the gas-phase dissociative electron attachment e⁻ + PO(OH) → PO⁻ + OH by ωB97M-V//ωB97X-D3(BJ) (remark: not checked against measurements) -> thermodynamic threshold (T = 0 K) 3.75 eV